Computed values

vapor-phase ligand metathesis of Ga(C2H5)3 with Si2H6 giving GaH(C2H5)2 and CH3CH2SiH2SiH3
functional: ωB97X-D3(BJ)
ΔS of reaction at 1 bar and 298 K: 25.9 J/(mol K)
ZPE correction to ΔH_rxn: 1.1 kJ mol⁻¹

protolytic elimination of H2 from AlH(CH3)2 + HCl to form Al(CH3)2Cl in the gas phase
functional: ωB97X-D3(BJ)
ΔS of reaction at 1 bar and 298 K: -24.2 J/(mol K)
ZPE correction to ΔH_rxn: -3.4 kJ mol⁻¹

vapor-phase ligand metathesis of Al(CH3)2Cl with AlI3 giving Al(CH3)ClI and Al(CH3)I2
functional: ωB97X-D3(BJ)
ΔS of reaction at 1 bar and 298 K: 30.7 J/(mol K)
ZPE correction to ΔH_rxn: 0.8 kJ mol⁻¹

the gas-phase ligand exchange WH2Cp2 + SiH2Cl2 → WHCp2Cl + SiH3Cl
functional: ωB97X-D3(BJ)
ΔS of reaction at 1 bar and 298 K: -2.5 J/(mol K)
ZPE correction to ΔH_rxn: -0.1 kJ mol⁻¹

gas-phase reaction Ru(C2H5)Cp(CO) + SiH(OSiH3)3 → RuH(Si(OSiH3)3)(C2H5)Cp(CO), second reactant: a molecular model of a hydride; surface modeled: silica
functional: ωB97X-D3(BJ)
remark: the bond is only partly broken in the product
ΔS of reaction at 1 bar and 298 K: -196.8 J/(mol K)
ZPE correction to ΔH_rxn: 9.3 kJ mol⁻¹

gas-phase abstraction Rh(C2H4)2(acac) + CH3 → Rh(CH3C(O)CHC(CH2)O)(C2H4)2 + CH4, acac: acetylacetonate
functional: ωB97X-D3(BJ)
ΔS of reaction at 1 bar and 298 K: -6.9 J/(mol K)
ZPE correction to ΔH_rxn: 4.9 kJ mol⁻¹

the gas-phase reaction Ru(C2H5)Cp(CO)2 + Si(OH)(CH3)(OSiH3)2 → Ru(OSi(CH3)(OSiH3)2)Cp(CO)2 + C2H6, second reactant: a molecular model of a silanol beside a methyl; surface modeled: a low-k organosilicate
functional: ωB97X-D3(BJ)
ΔS of reaction at 1 bar and 298 K: -55.0 J/(mol K)
ZPE correction to ΔH_rxn: 0.3 kJ mol⁻¹

gas-phase ligand exchange via proton transfer WCl5 + (CH3)2NNH2 → W(CH3N(CH3)NH)Cl4 + HCl
functional: ωB97X-D3(BJ)
ΔS of reaction at 1 bar and 298 K: -28.2 J/(mol K)
ZPE correction to ΔH_rxn: -11.6 kJ mol⁻¹

gas-phase reaction WCl5 + Si(O)(OSiH3)2 → W(OSiCl(OSiH3)2)Cl4, second reactant: a molecular model of a silanone, which is an Si=O; surface modeled: silica
functional: ωB97X-D3(BJ)
ΔS of reaction at 1 bar and 298 K: -189.8 J/(mol K)
ZPE correction to ΔH_rxn: 7.7 kJ mol⁻¹

protolytic elimination of CH3CHCH2 from Pt(CH2CHCH2)2 + HCOOH to form Pt(CH2CHCH2)(HCOO) in the gas phase
functional: ωB97X-D3(BJ)
ΔS of reaction at 1 bar and 298 K: 17.9 J/(mol K)
ZPE correction to ΔH_rxn: -1.2 kJ mol⁻¹

the gas-phase reaction MoOF4 + Si(OCH3)(OSiH3)3 → MoO(CH3O)F3 + SiF(OSiH3)3, second reactant: a molecular model of a methoxy group; surface modeled: silica
functional: ωB97X-D3(BJ)
ΔS of reaction at 1 bar and 298 K: 5.8 J/(mol K)
ZPE correction to ΔH_rxn: 0.2 kJ mol⁻¹

gas-phase ligand exchange AlH(CH3)2 + AlH3 → AlH2(CH3) + AlH2(CH3)
functional: ωB97X-D3(BJ)
ΔS of reaction at 1 bar and 298 K: 15.9 J/(mol K)
ZPE correction to ΔH_rxn: 1.0 kJ mol⁻¹